When Mg impurity in N₅Ta₄ in I4/m (chemical potentials bounded by the elemental phases or spontaneous vacancy formation, competing compounds not considered) is calculated with r2SCAN (remark: not checked against measurements; this route is in doubt), the equilibrium activation energy of diffusion as an interstitial, from its most stable site (Ta-rich) is 4.48 eV and the equilibrium activation energy of diffusion as an interstitial, from its most stable site (N-rich) is 6.19 eV.